Simulation summary

We ran DFT-r2SCAN on NbPt2Cu (I4/mmm) and found that its mean Bader atomic volume of niobium is 12.1 Å3, its mean Bader atomic volume of platinum is 18.0 Å3 and its mean Bader atomic volume of copper is 11.2 Å3.
When Y3FeO6 (Cmc2_1, #36) is calculated with r2SCAN+U, the elastic stiffness C44 is 55.5 GPa, the elastic stiffness C55 is 51.4 GPa and the elastic stiffness C66 is 49.3 GPa.
We ran DFT-r2SCAN on In2Ga (C2/m, #12) and found that its real permittivity ε′ at 633 nm is -38 and its ε″(633 nm) is 22.
When BaSnF4 (P4/nmm, #129) is calculated with r2SCAN+rVV10, the average Bader charge of Ba is 1.73 e, the average Bader charge of Sn is 1.56 e and the average Bader charge of F is -0.82 e.